PBEsol predicts that the band of the antisymmetric B-H stretch of BH2 bonded to Si (one mode per cell) at the reacting site after the step BH3(g) → BH2* + H* (at an adatom and the nearest rest atom (bare Si and bare Si)) on clean Si(111)-2×2 with adatoms (1.5 nm² per periodic cell) (remark: the product may have lower forms) has a d_avg of the bonds involved in the stretching mode of 1.207 Å.
rev-vdW-DF2 gives the band of the O-H stretch of OH bonded to Si (2 modes per cell) at the reacting site before the step O-H* + Si2Cl6 → O-Si(SiCl3)Cl2* + HCl (SiCl3 = trichlorosilyl) on amorphous SiO2 with 4.1 OH per nm² (1.5 nm² cell) (remark: one small patch, and a learned potential made the glass) a d_avg of the bonds involved in the stretching mode of 0.970 Å.